DFT results

heteroepitaxial Si$_{0.5}$Ge$_{0.5}$ on Si(001) constrained to the substrate's in-plane lattice constant, Ge atom (bonded to 1 Si at 2.42 Å and 2 Ge at 2.45 to 2.60 Å; 2.0 Å from the defect's centre; 4.9 Å into the Si0.5Ge0.5 from the interface) at a Si vacancy (charge 0; 3.5 Å into the Si0.5Ge0.5 from the interface) in a stack; r²SCAN ΔSCF on HSE06 geometries (remark: atoms' shifts narrowly missed their lab check; one small model of the interface); Ge 2p core-level shift relative to the mean binding energy inside defect-free Si$_{0.5}$Ge$_{0.5}$ -0.13 eV
diamond-cubic germanium in Fd$\bar{3}$m, cubic, point defect Pd$_\text{Ge}$, at the measured lattice, charge -2, atom: Ge with 1 Pd at 2.38 Å and 3 Ge at 2.43 to 2.46 Å, 2.4 Å from the defect; HSE06 ΔSCF on r²SCAN geometries (remark: such values missed their lab check; the ground state's spin is unsure; one k-point can split like atoms by about 0.3 eV); Ge 2p core-electron binding energy shift (ΔCEBE) relative to the pristine lattice -1.08 eV
GeO2 on Ge(001), Ge atom (bonded to 4 O at 1.73 to 1.75 Å; 1.5 Å into the amorphous GeO2 from the interface) in a stack; HSE06 ΔSCF (remark: atoms' shifts narrowly missed their lab check; one small model of the interface; includes this model's interface dipole); ΔE$_B$(Ge 2p) referenced to the average line position inside the germanium 2.07 eV